Simulation summary

rhombohedral SnGeSSe(11-20) surface (R3m) (film thickness 8.0 Å) was studied in PET-OMAD-S (machine-learned potential), where its surface energy per unit area equals 0.27 J/m².